Formula	Symmetry	System	Functional	Remark	Result
AgP2VS6	-	neutral P-on-S antisite (site 3 of 3) in a sheet, 20-atom cell	LDA	not the ground state	mean density of states in a window of roughly ±0.4 eV centred on E_F 0.383 states/eV per atom; degree of spin polarisation around E_F 17.12 %; net spin magnetisation per cell 1.737 μB; largest atomic spin magnetic moment 0.790 μB
Heusler FeCo2Ge	Fm-3m	Pd substituting for Co, 1 in 16	r2SCAN+rVV10	-	mean density of states in a window of roughly ±0.4 eV centred on E_F 0.431 states/eV per atom; degree of spin polarisation around E_F -33.34 %; net spin magnetisation per cell 48.56 μB; largest atomic spin magnetic moment 3.179 μB
La₅Ru₂Zn	Fmmm	neutral nitrogen interstitial, 32-atom supercell	HSE06	-	mean density of states in a window of roughly ±0.4 eV centred on E_F 0.678 states/eV per atom
Ce₅Fe₂B₆	R-3m	neutral vacancy on the cerium sublattice (14-fold site), 52-atom supercell	r²SCAN	doubtful: this method may have relaxed the cell to another structure than the given one	mean density of states in a window of roughly ±0.4 eV centred on E_F 1.090 states/eV per atom